Computed values

Within phonons alone in r2SCAN, at 300 K, Pr2Er3Se6 [C2/m] is found to have an electron λ_mfp (300 K, r2SCAN) of 6.0 nm.

Within DD-r2SCANH with spin-orbit coupling, Cs5Ga3Se7 [C2/m] is found to have an excess of the smallest direct bandgap over the fundamental bandgap at the DD-r2SCANH level of 0.02 eV.

BaCu(PO4)F [#19] was studied in Boltzmann equation in r2SCAN+U, where its κC/(κP + κC) at T = 300 K (r2SCAN+U phonon BTE) equals 19.46 % and its mean fractional phonon linewidth ⟨Γ/ω⟩ at T = 300 K from r²SCAN+U equals 3.1 %.

FeB (iron monoboride) [#63] was studied in r2SCAN+rVV10, where its D_calc equals 6.92 g/cm3, its energy relative to competing phases equals -53 meV atom⁻¹, its atomisation energy per atom equals 5.88 eV/atom and its N(EF) equals 0.46 per eV per atom. When FeB (Pnma) is measured, the density is 6.75 g/cm³.

Within r2SCANh, Ca2SnO4 (dicalcium stannate) [#55] (remark: without LO-TO splitting) is found to have a maximum zone-center phonon frequency (no LO-TO splitting) of 638 cm^-1.

Within r2SCAN, with independent particles, La8Co3 [R-3] is found to have a film extinction coefficient at 193 nm of 1.81 and a 193 nm refractive index (RI) of the film of 0.77.

LiGeF3 [#160] was studied in r2SCAN, static, by perturbation theory, where its max. static d_eff (all polarizations parallel) equals 1.61 pm/V and its powder-averaged static SHG coefficient equals 1.1367 pm/V.

The (0001) face of FeZrSbO6 [#149] was studied in r2SCAN meta-GGA, where its surface formation energy equals 1.54 J/m^2.